Formula	Case	Method	Formation energy E<sub>f</sub> [eV]
HBiSe<sub>2</sub>O<sub>6</sub>	Vac<sub>O</sub><sup>×</sup> defect (site 5 of 6) in a sheet, 30-atom cell, from the pure elements	r2SCAN+D3(BJ)	2.3